{"formula": "CaInO2Cl", "sg": "C2/m", "case": "(100) surface, 16.2 Å film", "xc": "DFT (r2SCAN)", "surface energy [J/m^2]": 0.84}
{"formula": "LaRuIn", "sg": "No. 157", "xc": "DFT (r2SCAN)", "density of electronic states g(E) within roughly 0.4 eV on either side of the Fermi level [states/eV per atom]": 0.716}
{"formula": "InAl3As3Sb", "sg": "No. 8", "xc": "DFT (LDA)", "remark": "doubtful: it includes the strain energy of another functional's geometry", "heat of formation [eV/atom]": -0.34}
{"formula": "MgCd2SSe2", "sg": "No. 36", "case": "substitutional tellurium on the selenium site (Te(Se)), 1 in every 12 substituted", "xc": "SCAN0", "computed largest energy gap near the Fermi level [eV]": 3.315, "computed HOMO-LUMO gap [eV]": 3.315}
{"formula": "ordered HfS1.5Te0.5", "sg": "No. 12", "case": "atomically thin sheet, 3-layer stack", "xc": "HISS+SOC", "computed bandgap energy [eV]": 0.65}
{"formula": "Zr7As4", "sg": "P-1", "case": "Bi substituting for As (site 4 of 4), 1 in 16", "xc": "DFT (LDA)", "remark": "doubtful: it includes the strain energy of another functional's geometry", "energy of substitution [eV]": 2.23}
{"formula": "ZnB2C8N8", "sg": "No. 164", "case": "atomically thin sheet, 2-layer stack", "xc": "rev-vdW-DF2", "IP [eV]": 9.87}
{"formula": "ordered In0.75Al0.25N", "sg": "No. 31", "case": "neutral nitrogen monovacancy (V(N)) (site 1 of 4), 32-atom simulation cell", "xc": "DFT (r2SCAN)", "mean outward displacement of first-shell atoms from the defect site [angstrom]": -0.090, "displacement d_max of the most displaced host atom [angstrom]": 0.161}
{"formula": "SrBiAs", "sg": "No. 63", "case": "neutral strontium monovacancy (V(Sr)), 30-atom cell, chemical potentials of the pure elements", "xc": "hybrid DFT (HSE06)", "remark": "doubtful: it includes the strain energy of another functional's geometry", "E_f [eV]": 3.62}
{"formula": "CaYCu2Ga4", "sg": "Amm2", "xc": "DFT-PBEsol", "density of electronic states g(E) within roughly 0.2 eV on either side of the Fermi level [states/eV per atom]": 0.291, "Hill shear modulus [GPa]": 52.21, "VRH Young's modulus [GPa]": 129.5, "Voigt-Reuss-Hill Poisson ratio ν_VRH": 0.240, "polycrystalline P-wave velocity [km s⁻¹]": 4.880, "v_t (polycrystal) [km s⁻¹]": 2.853}
{"formula": "CaHfSiO5", "sg": "C2/c", "xc": "DFT-PBEsol", "heat of formation [eV/atom]": -3.26}
{"formula": "CoAg2Cu", "sg": "R3m", "case": "(11-20) surface, 5.4 Å film", "xc": "DFT (r2SCAN)", "max. atomic spin moment m_s [μB]": 2.078}